Calculated properties

Crystal, Functional, Height of Rh above the clean surface's top atoms [Å], Displacement of Rh from the lattice site [Å], Distance from Rh to the nearest Mo [Å], Bader charge of Rh [e], Largest displacement of a host atom [Å]
substitutional Rh at a top-layer Si site of the Si-terminated Mo3Si(110) surface, rev-vdW-DF2, 0.21, 0.24, 2.64, -0.64, 0.10